Simulation summary

r2SCAN+U gives CoGa$_{2}$TiO$_{6}$ (space group R3, No. 146) (calculated at 600 K) a cubic anharmonic force as a percentage of the harmonic force at classical thermal displacements of 21, a 4ph percentage of the scattering rate of heat-carrying modes of 13 and a percentage of κ$_{lat}$ carried by phonon coherences of 24. r2SCAN and r2SCAN+rVV10 gives GeSe$_{2}$ (space group Ibam, No. 72) a wavenumber of the highest-lying longitudinal polar phonon of 315 1/cm. DFT (r2SCAN) gives Ba$_{5}$Dy$_{8}$Zn$_{4}$O$_{21}$ (space group I4/m, No. 87) (remark: without LO-TO splitting) a highest Γ-point phonon frequency of 601 1/cm. DFT (r2SCAN) predicts that Cu$_{3}$Si (space group Imm2, No. 44) has an electrical resistivity along the a axis at room temperature of 6.0 micro-ohm cm, a 300 K resistivity in the b direction of 6.2 micro-ohm cm and a c-axis resistivity at room temperature of 7.1 micro-ohm cm. When Cu3Si (phase not stated) is measured, the resistivity is 53 μΩ cm (film, 293 K). DFT (r2SCAN) predicts that RbVO$_{2}$(IO$_{3}$)$_{2}$ (space group P-1, No. 2) (calculated at 300 K) has a frequency at 50% cumulative lattice thermal conductivity for 100 nm grains of 40 1/cm and a frequency at 90% cumulative lattice thermal conductivity for 100 nm grains of 345 1/cm. r2SCAN+rVV10 gives AlCrS$_{3}$ (space group Cmc2$_{1}$, No. 36) a calculated smallest valence-to-conduction band separation at the same k-point of 1.66 eV. DFT (r2SCAN) gives Zn4SeS3 (space group R3m) a root-mean-square displacement of Zn along one axis at 0 K of 0.047 angstrom, a root-mean-square displacement of Se along one axis at 0 K of 0.041 angstrom and a root-mean-square displacement of S along one axis at 0 K of 0.049 angstrom. HSE06 + spin-orbit coupling gives parkerite-type Pd$_{3}$Bi$_{2}$Se$_{2}$ a Seebeck coefficient along the maximum-conductivity direction at zero doping and T = 300 K of -4 μV K⁻¹, a Seebeck coefficient along the maximum-conductivity direction at zero doping and T = 600 K of -8 μV K⁻¹, a Seebeck coefficient along the maximum-conductivity direction at zero doping and T = 900 K of -11 μV K⁻¹, a thermoelectric power of the undoped crystal along its second-best conducting axis at room temperature of -7 μV K⁻¹, a thermoelectric power of the undoped crystal along its second-best conducting axis at 600 K of -11 μV K⁻¹ and a thermoelectric power of the undoped crystal along its second-best conducting axis at 900 K of -15 μV K⁻¹. HSE06 + spin-orbit coupling gives electrons in BaZnOTe (space group P63mc) a maximum PF/τ at room temperature with a Seebeck coefficient of at least 100 μV/K in magnitude of 10 ×10¹⁰ W/(m K² s). r2SCAN+rVV10 gives AgIn$_{2}$AsS$_{2}$ (space group I-4m2, No. 119) a vibrational Helmholtz energy A$_{vib}$ at 50 K of 29 meV per atom, a vibrational Helmholtz energy A$_{vib}$ at 100 K of 22 meV per atom, a vibrational Helmholtz energy A$_{vib}$ at 200 K of -2 meV per atom, a vibrational Helmholtz energy A$_{vib}$ at 298 K of -36 meV per atom, a vibrational Helmholtz energy A$_{vib}$ at 600 K of -185 meV per atom and a vibrational Helmholtz energy A$_{vib}$ at 1000 K of -442 meV per atom. DFT (r2SCAN) predicts that ZrGeSb (space group P4/nmm, No. 129) has an average vibrational frequency of the zirconium atoms of 175 1/cm, an average vibrational frequency of the germanium atoms of 154 1/cm and an average vibrational frequency of the antimony atoms of 121 1/cm. DFT (r2SCAN) predicts that Al4B6O15 (space group R3) has a Frohlich parameter (hole) of 5.4 and an electron polaron coupling constant α of 1.8. r2SCAN+U and HSE06 gives sarcopside Fe3(PO4)2 (space group P21/c) a static dielectric constant of 7.2. DFT (r2SCAN) predicts that MgPt(BO$_{3}$)$_{2}$ (space group R-3, No. 148) (calculated at 300 K) has a phonon thermal conductivity along the a axis of 32 W m-1 K-1, a lattice thermal conductivity along the b axis of 32 W m-1 K-1 and a c-axis lattice thermal conductivity of 16 W m-1 K-1. DFT (r2SCAN) predicts that HfZrC$_{2}$ (space group P4/mmm, No. 123) has a maximum phonon wavenumber of 695 1/cm, an average phonon frequency of 367 1/cm, a first-moment Debye temperature of 705 K, a widest phononic band gap of 93 1/cm, a zero-point energy (ZPE) of 68.3 meV per atom and a mass-specific isochoric heat capacity at 298 K of 0.256 kJ/(kg K). r2SCAN + spin-orbit coupling gives electrons in NaBr·2H2O (space group P21/c) a peak relaxation-time-normalized power factor at room temperature of 2.7 ×10¹⁰ W/(m K² s), a peak relaxation-time-normalized power factor at 600 K of 7.6 ×10¹⁰ W/(m K² s) and a peak relaxation-time-normalized power factor at 900 K of 14 ×10¹⁰ W/(m K² s). r2SCAN+rVV10 predicts that LaSeF (space group Pnma) (at 300 K) has a phonon thermal conductivity along the a axis of 2.2 W m-1 K-1, a lattice thermal conductivity along the b axis of 5.4 W m-1 K-1 and a c-axis lattice thermal conductivity of 2.6 W m-1 K-1. r2SCAN + spin-orbit coupling predicts that n-type carriers in CaGe(BO$_{3}$)$_{2}$ (space group R-3, No. 148) has a S (300 K, doping 1e+18 cm⁻³) of -562 μV K⁻¹, a S (300 K, doping 1e+19 cm⁻³) of -366 μV K⁻¹, a S (300 K, doping 1e+20 cm⁻³) of -186 μV K⁻¹ and a S (300 K, doping 1e+21 cm⁻³) of -50 μV K⁻¹. r2SCAN+rVV10 gives Pb3Bi2S6 (space group C2/m) (at 300 K) a phonon thermal conductivity along the a axis of 0.89 W m-1 K-1, a lattice thermal conductivity along the b axis of 1.4 W m-1 K-1 and a c-axis lattice thermal conductivity of 0.48 W m-1 K-1. r2SCAN+U gives La$_{3}$FeO$_{6}$ (space group Cmc2$_{1}$, No. 36) (remark: without LO-TO splitting) a highest Γ-point phonon frequency of 638 1/cm. DFT (r2SCAN) gives Y2Ru2O7 (space group Fd-3m) an average vibrational frequency of the yttrium atoms of 169 1/cm, an average vibrational frequency of the ruthenium atoms of 245 1/cm and an average vibrational frequency of the oxygen atoms of 438 1/cm. r2SCAN+U predicts that MgMnGe$_{2}$O$_{6}$ (space group C2/c, No. 15) has a vibrational Helmholtz energy A$_{vib}$ at 50 K of 73 meV per atom, a vibrational Helmholtz energy A$_{vib}$ at 100 K of 72 meV per atom, a vibrational Helmholtz energy A$_{vib}$ at 200 K of 64 meV per atom, a vibrational Helmholtz energy A$_{vib}$ at 298 K of 50 meV per atom, a vibrational Helmholtz energy A$_{vib}$ at 600 K of -30 meV per atom and a vibrational Helmholtz energy A$_{vib}$ at 1000 K of -190 meV per atom. r2SCAN+rVV10 predicts that Ba$_{2}$MgSnS$_{5}$ (space group Cmc2$_{1}$, No. 36) (calculated at 300 K) has a grain-interior phonon thermal conductivity parallel to a at 100 nm grain size of 1.5 W m-1 K-1, a grain-interior phonon thermal conductivity parallel to b at 100 nm grain size of 0.47 W m-1 K-1 and a κ$_{L}$ ∥ c (within one 100 nm grain) of 0.60 W m-1 K-1. r2SCAN+rVV10 gives Ga2AlTe3 (space group C2/m) (at 600 K) a cubic anharmonic force as a percentage of the harmonic force at classical thermal displacements of 26, a 4ph percentage of the scattering rate of heat-carrying modes of 15 and a percentage of κ$_{lat}$ carried by phonon coherences of 3. r2SCAN+rVV10 predicts that Sr$_{6}$Te$_{3}$SeS$_{2}$ (space group C2/m, No. 12) (calculated at 600 K) has a phonon thermal conductivity along the a axis of 2.2 W m-1 K-1, a lattice thermal conductivity along the b axis of 2.0 W m-1 K-1 and a c-axis lattice thermal conductivity of 2.4 W m-1 K-1. DFT (r2SCAN) predicts that Ir$_{3}$Ge$_{7}$ (space group Im-3m, No. 229) (calculated at 600 K) (remark: metallic, and in good metals electrons carry most of the heat; the lattice part leaves out scattering by electrons, so may be too high) has a lattice heat conductivity of 3.6 W m-1 K-1, a phonon thermal conductivity of the isotopically pure crystal of 3.6 W m-1 K-1, a κ$_{L}$ at 100 nm grain size of 2.6 W m-1 K-1, a thermal diffusivity of the lattice of 1.5 mm²/s, a volumetric heat capacity at constant volume of 2.47 MJ/(m³ K) and a heat-capacity-weighted anharmonic phonon linewidth as a percentage of frequency of 2.2. r2SCAN and HSE06 predicts that YbNbO$_{4}$ (space group C2/c, No. 15) has a static dielectric constant of 19.2. r2SCAN+U predicts that PrMnGeO$_{5}$ (space group P-1, No. 2) has a maximum phonon wavenumber of 831 1/cm, a frequency of the uppermost LO branch as q → 0 of 804 1/cm, an average phonon frequency of 367 1/cm, a first-moment Debye temperature of 704 K, a widest phononic band gap of 35 1/cm and a zero-point energy (ZPE) of 68.2 meV per atom. DFT (r2SCAN) gives α-quartz-type AlPO$_{4}$ (remark: signs depend on the cell's orientation) an electronic contribution to the Pockels coefficient r$_{11}$ of -0.25 pm/V and an electronic contribution to the Pockels coefficient r$_{41}$ of 0.00 pm/V. r2SCAN+rVV10 gives HgZnSe2 (space group Pmn21) an energy above the convex hull of 24 meV per atom, a cohesive energy (E$_{coh}$) of 2.47 eV atom⁻¹, a density of 6.92 g/cm3 and a SOC-corrected formation energy of -0.523 eV atom⁻¹. HSE06 + spin-orbit coupling predicts that holes in BaB2O4 (space group R3c) (remark: The holes are so heavy that they may hop rather than move in bands, which the calculation assumes) has a S (900 K, doping 1e+18 cm⁻³) of 784 μV K⁻¹, a S (900 K, doping 1e+19 cm⁻³) of 586 μV K⁻¹, a S (900 K, doping 1e+20 cm⁻³) of 387 μV K⁻¹ and a S (900 K, doping 1e+21 cm⁻³) of 186 μV K⁻¹. r2SCAN+rVV10 predicts that TaSb$_{3}$S$_{8}$ (space group R-3m, No. 166) (calculated at 300 K) (remark: metallic, and in good metals electrons carry most of the heat; the lattice part leaves out scattering by electrons, so may be too high) has a grain-interior phonon thermal conductivity parallel to a at 100 nm grain size of 3.3 W m-1 K-1, a grain-interior phonon thermal conductivity parallel to b at 100 nm grain size of 3.3 W m-1 K-1 and a κ$_{L}$ ∥ c (within one 100 nm grain) of 0.58 W m-1 K-1.